First-principles data

Within HSE06, trigonal calcium rhenium oxide CaRe$_{2}$O$_{8}$ (space group P$\bar{3}$m1, #164) is found to have a calculated VBM–CBM gap of 5.47 eV.
Within r2SCAN+rVV10, monoclinic BS$_{2}$ (space group P2$_{1}$/c, #14) is found to have a ρ of 2.04 g/cm³, an E$_{compound}$ − E$_{competing}$ phases of -49 meV per atom and an energy of cohesion of 4.58 eV per atom. As measured, BS2 (phase not stated) has a density of 1.96 g/cm³.
trigonal calcium magnesium oxide Ca$_{2}$MgO$_{3}$ (space group P$\bar{3}$m1, #164) was studied in r2SCAN+U, scaled to measurement, where its E$_{em}$(Mn²⁺) from r²SCAN+U equals 1.80 eV.
tetragonal In-Bi compound InBi (space group P4/nmm, #129) was studied in r2SCAN+rVV10, where its average formation energy E$_{f}$ for a vacancy set equals 1.07 eV.
SrLa2Ta2N6 (space group I4/mmm) was studied in r2SCAN, where its ρ equals 7.95 g/cm³, its E$_{compound}$ − E$_{competing}$ phases equals -9 meV per atom and its energy of cohesion equals 6.46 eV per atom.
Within r2SCAN, cubic Co-Pd-Cu compound CoPd$_{6}$Cu (space group Fm$\bar{3}$m, #225) is found to have a largest local moment of 2.29 μ_B, a saturation magnetization of 0.40 T, an absolute value of the spin polarization at E$_{F}$ of 51 % and an energy of the lowest non-ferromagnetic order relative to the ferromagnetic state of 29 meV per magnetic atom.
Within r2SCAN, the (001) surface of orthorhombic strontium aluminum germanide Sr$_{3}$AlGe$_{2}$ (space group Pnma, #62) is found to have a work function of 3.09 eV.
monoclinic zinc aluminum selenide Zn$_{3}$Al$_{2}$Se$_{6}$ (space group C2, #5) was studied in a learned potential, on slabs that it relaxed and DFT didn't, where its area-weighted surface energy of the Wulff shape (MLIP-relaxed slabs, no DFT relaxation) equals 0.72 J m⁻², its area fraction of the dominant facet family in the Wulff shape (MLIP-relaxed slabs, no DFT relaxation) equals 18 %, its flatness of the equilibrium crystal shape from slabs relaxed with a machine-learning potential rather than DFT equals 1.19, its elongation of the Wulff construction from slabs optimized with a machine learning interatomic potential but not with DFT equals 1.14 and its sphericity of the equilibrium crystal shape from slabs relaxed with a machine-learning potential rather than DFT equals 0.934.
Within the study of doping limits (r2SCAN, against HSE06's band edges), CuZn2GaTe4 (space group I-42m) is found to have a CBM energy minus n-type Fermi-level pinning energy of 0.825 eV and a p-type pinning energy relative to the VBM of 0.07 eV.
Within r2SCAN+rVV10, Zr4GaC2 (space group Cmcm) is found to have a rigidity modulus of 105 GPa and a Young's modulus of 259 GPa.
Within band alignment in G0W0 (on r2SCAN's bands), the (01$\bar{1}$1) surface of trigonal Y$_{2}$O$_{2}$Se (space group P$\bar{3}$m1, #164) is found to have an ionisation energy of the most stable surface (G₀W₀) of 6.19 eV and an E$_{vac}$ − E$_{CBM}$ (G0W0, most stable face) of 2.26 eV.
Interstitial H in SrNb8O14 (space group Pbam) was studied in the study of a defect in HSE06 (with r2SCAN's lattice and size correction), where its E$_{f}$(H_i⁺, E$_{F}$ = E$_{VBM}$) from HSE06 referenced to H$_{2}$(g) equals -0.83 eV.
NaCl-type BaO was studied in HSE06 with spin-orbit coupling, where its E$_{g}$,dir − E$_{g}$ (HSE06+SOC) equals 0.00 eV and its E$_{g}$(HSE06) − E$_{g}$(HSE06+SOC) equals 0.04 eV.
Within r2SCAN, the (101) surface of monoclinic zirconium titanium nitride Zr$_{2}$TiN$_{2}$ (space group C2/m, #12) is found to have a surface energy γ of 1.92 J m⁻².
Within r2SCAN+rVV10, ZrSnO4 (space group C2/c) is found to have a mean atomic volume of 11.4 Å^3/atom.
Within HSE06, CuGaOSe (space group P21/c) is found to have a calculated minimum direct band gap of 1.32 eV and a calculated band gap with SOC of 1.28 eV.
Within r2SCAN+U, the (100) surface of monoclinic vanadium oxide V$_{3}$O$_{7}$ (space group C2/c, #15) is found to have an anion-site hydrogen adsorption energy ΔE$_{ads}$ of -1.18 eV.
Within r2SCAN, the (100) surface of Rb2Cd2O3 (space group P21/c) is found to have a surface energy γ of 0.51 J m⁻².
Within RPA, on RPBE's structures, the (0001) surface of hexagonal Nb-Ni-Ga compound Nb$_{2}$Ni$_{3}$Ga (space group P6$_{3}$/mmc, #194) (sites: 1) is found to have a RPA adsorption energy of H of -0.58 eV.
orthorhombic NaSnSbTe$_{3}$ (space group Imm2, #44) was studied in r2SCAN+rVV10, where its net spin moment equals 0.00 μB per atom.
Within r2SCAN, the (20$\bar{1}$) surface of monoclinic La-Ir-Zn compound La$_{6}$Ir$_{3}$Zn (space group P2$_{1}$/m, #11) is found to have a work function of 2.82 eV.
Within r2SCAN+rVV10, tetragonal BaAg$_{2}$GeS$_{4}$ (space group I$\bar{4}$2m, #121) is found to have a degree of elongation of the equilibrium particle shape of 1, an equilibrium morphology flatness of 1.01, a dominant facet family's share of the equilibrium crystal shape (ECS) area of 39 %, an area-weighted mean surface energy from the Wulff construction of 0.55 J m⁻², a formation energy of a 5-nanometer particle of -0.830 eV per atom and an ECS sphericity of 0.91.
La3Ga5SiO14 (space group P3) was studied in r2SCAN (on a learned potential's structures, which DFT didn't relax again where its forces were small, with any size correction from that potential's own relaxations) (remark: here with no correction for the supercell's size), where its activation barrier for interstitial hydrogen migration in three dimensions equals 0.969 eV.
Within r2SCAN+rVV10, monoclinic sodium gadolinium bromide NaGdBr$_{4}$ (space group P2/c, #13) is found to have an E$_{f}$ of -1.99 eV per atom.